A C atom (bonded to H, 2 C and Mg; C-C 1.42 Å, C-Mg 2.31 Å; one of 5 alike) of intact adsorbed MgCp2 on fluorinated monoclinic HfO2(-111), with 18.3 F per nm² (coverage 0.76 per nm²) was studied in r2SCAN+rVV10 (remark: the surface is metastable, as it has a lower form; partly dissociated, with a bond stretched by over 18%; a bond of the surface opens), where its d_C-H equals 1.08 angstrom and its height relative to the topmost heavy atom of the surface before adsorption equals 3.2 angstrom.
Within r2SCAN+rVV10, a C atom (in C5H9N2, which has no bond to the surface; bonded to 3 H and N; C-N 1.46 Å) of reacted 1,3-dimethylimidazol-2-ylidene (turned into C5H9N2 (with H from the slab, with no bond to the surface)) on a-SiO2 with 2.1 OSiMe3/nm² and 2.1 OH/nm² (coverage 0.69 per nm²) (remark: one small patch, and a learned potential made the glass; the surface is metastable, as it has a lower form; other products may be lower) is found to have a d_C-H of 1.09 angstrom and a height relative to the topmost heavy atom of the surface before adsorption of -2.6 angstrom.